DFT results

Q: What does DFT (r2SCAN) give for RhAl (CsCl prototype), Σ5 (310)[001] symmetric tilt GB, Ru on Al site (substitutional at the most open Al site, one solute per 0.84 nm²) (remark: not checked against measurements; a lower, rearranged form isn't counted)?
A: The solute binding energy relative to a substitutional site in bulk RhAl, negative if bound is -1.19 eV.